[DFT-PBEsol] Y2Sc3N5 (R-3m), neutral Sc vacancy (site 2 of 2), 30-atom cell (remark: doubtful: the moment doesn't fit the electron count, so bands are partly filled on this k-mesh): calculated maximum bandgap in the neighbourhood of the Fermi energy = 0.492 eV, calculated electronic gap between occupied and empty levels = 0.000 eV
[rev-vdW-DF2] BiCrS2Br2 (Pmm2): cell length a = 3.752 Å, unit-cell parameter b = 5.173 Å, unit-cell parameter c = 8.257 Å, D_calc = 5.024 g/cc, mean nearest-neighbour (NN) spacing = 2.595 Å, mean layer spacing = 8.258 Å